Task: estimate the GGA-PBEsol result for K2BiNbO6 [Fm-3m].
Answer: shear modulus (Hill average) 97.56 GPa, Young's modulus (Hill average) 239.8 GPa, elastic constant C11 336.8 GPa, elastic constant C12 52.95 GPa, elastic constant C44 75.61 GPa and Poisson's ratio (Hill average) 0.229

Q: What does GGA-PBEsol give for Cu [Fm-3m] (remark: doubtful)?
A: The shear modulus (Hill average) is 62.05 GPa, the Young's modulus (Hill average) is 166.5 GPa, the elastic constant C11 is 217.0 GPa, the elastic constant C12 is 153.7 GPa, the elastic constant C44 is 97.19 GPa and the Poisson's ratio (Hill average) is 0.341.
Measurements on it find a shear modulus of 44 GPa (fcc), a Young's modulus of 130 GPa (fcc, 298 K), a C11 of 168.3 GPa (single crystal, 298 K), a C12 of 119.9 GPa (fcc, single crystal, 298 K, adiabatic), a C44 of 75.7 GPa (single crystal, 298 K) and a Poisson's ratio of 0.35 (fcc, 293 K).